Computed values

Formula & Space group & Case & Method & Remark & Result \\
\hline
zirconium nitride & Fm$\bar{3}$m, #225 & under uniaxial compression along [100], all other stress components relaxed & r²SCAN & past the first instability in r2SCAN & compressive true stress σ$_{true}$ at 23.5% compressive strain 359.6 GPa; compressive true stress σ$_{true}$ at 24% compressive strain 357.8 GPa; compressive true stress σ$_{true}$ at 24.7% compressive strain 356.9 GPa; compressive true stress σ$_{true}$ at 25% compressive strain 344.4 GPa \\
β-Si3N4 & P63/m & Ge on Si's site next to interstitial H, net spin 1 μB at charge -2 and 0 μB at charge -3, in a metastable form at charge -3 & r²SCAN & it has rearranged away from the named sites; one charge is never the lowest (negative U); the pair isn't bound at some charges; one charge would lose its carrier to a band & mass-weighted structural difference ΔQ = (Σ m$_{i}$ ΔR_i²)^½ between charge states -2 and -3 2.07 amu^½ Å; largest shift in atomic position between the relaxed -2 and -3 charge states 0.19 Å \\
hydrogen interstitial (H_i) in low-density amorphous InGaZnO$_{4}$, density 4.75 g/cc & - & averaged over samples, Fermi level at E$_{C}$, chemical potential from ½H$_{2}$ & DD-PBE0 & a learned potential made the glass; the activation energy is too high, to judge by measurements & sum of the lowest formation energy and the long-range migration barrier, charge +1 1.12 eV \\
a single Zn adatom at a B step (with a triangular microfacet) of Ti(0001) & - & - & transition-state theory on r2SCAN+rVV10 with PBEsol's prefactor & this method missed its lab check on barriers; the program warned about an electronic state & step-down hop rate per path at 25 °C 13 s⁻¹; step-down hop rate per path at 100 °C 2600 s⁻¹; step-down hop rate per path at 250 °C 1e+06 s⁻¹; step-down hop rate per path at 400 °C 2.8e+07 s⁻¹ \\
B-tantala & - & Co atom occupying a Ta lattice site (CoTa) & r2SCAN with HSE06 band edges & less sure for a partly filled d or f shell; a charge may not be stable; the host's gap is unsure; this method missed its lab check & acceptor level (0/−) above E$_{v}$ 1.47 eV; acceptor level (0/−) below E$_{c}$ 3.27 eV; double acceptor level (−/2−) above E$_{v}$ 1.67 eV; double acceptor level (−/2−) below E$_{c}$ 3.07 eV \\
Co(Me-amd)2 adsorbed on Si-terminated CoSi2(111) precovered with 6.1 Co per nm² & - & 1.49 nm² cell, Me-amd: N,N'-dimethylacetamidinate & RPBE//rev-vdW-DF2 & the same calculation in rev-vdW-DF2 missed its lab check on clean surfaces & surface binding energy of the adsorbate, E$_{b}$ (negative if bound) -1.22 eV \\
shorted FeCAP made of (001)-oriented Pca21 HfO$_{2}$ and W(110) electrodes & - & 8 cation planes thick, bcc W strained to fit the film, abrupt single-domain model, polarization counted from cubic fluorite, with 1/2 O removed and 1/2 N added for each outermost cation at its top interface, polarized away from the top interface & LDA on r2SCAN+rVV10 geometries & not checked against measurements & E$_{z}$ in the film (+z along the out-of-plane polarization) 2.9 MV/cm \\
polar orthorhombic (Pca21) Hf0.25Zr0.75O2 with La on 12.5% of the cation sites and compensating vacancies on 3.12% of the O sites & - & stress-free, one quasi-random Zr21Hf7La4O62 cell, single domain, axis 1 the long one and 3 along the polarization as counted from fluorite & HSE & not checked against measurements; the polar phase is strongly distorted & stiffness matrix element C11 263 GPa; stiffness matrix element C22 374 GPa; stiffness matrix element C33 359 GPa; stiffness matrix element C23 125 GPa; stiffness matrix element C13 77 GPa; stiffness matrix element C12 104 GPa \\